We ran revPBE on Ag in I4/mmm and found that its density of electronic states g(E) within roughly 0.4 eV on either side of the Fermi level is 0.268 states/eV per atom.
We ran rev-vdW-DF2 on Mo$_\text{S}^{0}$ (site 4 of 4) in MoWNb$_2$S$_8$ in Pmm2 (simulation box of 24 atoms) and found that its density of electronic states g(E) within roughly 0.4 eV on either side of the Fermi level is 0.451 states/eV per atom.
When Al$_5$CuNi in R3m is calculated with DFT-PBE, the density of electronic states g(E) within roughly 0.4 eV on either side of the Fermi level is 0.384 states/eV per atom.
When Sb$_2$Te$_3$ in Immm is calculated with DFT-PBE, the density of electronic states g(E) within roughly 0.4 eV on either side of the Fermi level is 0.619 states/eV per atom.
When K$_\text{Bi}^{0}$ in Bi$_2$K in Fd$\bar{3}$m (simulation box of 24 atoms) is calculated with SCAN (remark: doubtful: the k-mesh, or the interpolation on it, may be too coarse), the density of electronic states g(E) within roughly 0.4 eV on either side of the Fermi level is 0.268 states/eV per atom.
When PdCd2Al in Pm is calculated with DFT-r2SCAN, the density of electronic states g(E) within roughly 0.4 eV on either side of the Fermi level is 0.311 states/eV per atom.
We ran DFT (LDA) on Ni$_2$Co$_2$W$_3$Mn in Fmm2 and found that its density of electronic states g(E) within roughly 0.4 eV on either side of the Fermi level is 0.957 states/eV per atom and its E$_{mix}$ (ref. Mn$_2$CoNi and W$_2$CoNi, both Pmmm) is -10.51 meV/atom.
We ran DFT-r2SCAN on Si$_3$GeCSn in Cm (remark: doubtful) and found that its density of electronic states g(E) within roughly 0.4 eV on either side of the Fermi level is 0.121 states/eV per atom.
When PtZrSi$_2$ in Pmc2$_1$ is calculated with LAK, the density of electronic states g(E) within roughly 0.4 eV on either side of the Fermi level is 0.420 states/eV per atom.
We ran DFT-PBE on Te substituting for S in Co3S4 in Fd-3m (6.25% Te) and found that its density of electronic states g(E) within roughly 0.4 eV on either side of the Fermi level is 0.628 states/eV per atom.
We ran DFT-PBEsol on Hf$_\text{Zr}$ in Zr$_2$N in P4$_2$/mnm (on 1 of 16 sublattice sites) and found that its density of electronic states g(E) within roughly 0.4 eV on either side of the Fermi level is 0.505 states/eV per atom.
When Zn substituting for Hg in CaHgBi in F-43m (1 in 8) is calculated with vdW-DF, the density of electronic states g(E) within roughly 0.4 eV on either side of the Fermi level is 0.518 states/eV per atom.